near-interface O vacancy with added NH, for a-Al$_2$O$_3$ on a-SiO$_2$, distance from interface 1 into the amorphous Al$_2$O$_3$: 1.2 Å; r²SCAN (remark: one site in one model; this method missed its lab check); bond length N-H (q = 0): 1.018 Å; ν̃_harm(N-H), charge state 0: 3421 cm⁻¹; anharmonic N-H stretch wavenumber, charge state 0: 3255 cm⁻¹; harmonic ω(N-D) at charge state 0: 2500 cm⁻¹; anharmonic N-D stretching frequency, charge state 0: 2411 cm⁻¹
Ge on Ga's site with added H near the interface of SiO2 on the polar faces of GaN, interface 1 (SiO$_2$ on Ga-polar GaN(0001)), 3.2 Å into the GaN; r²SCAN (remark: one site in one model; this method missed its lab check); bond length N-H (q = +2): 1.016 Å; ν̃_harm(N-H), charge state +2: 3480 cm⁻¹; anharmonic N-H stretch wavenumber, charge state +2: 3323 cm⁻¹; harmonic ω(N-D) at charge state +2: 2543 cm⁻¹; anharmonic N-D stretching frequency, charge state +2: 2458 cm⁻¹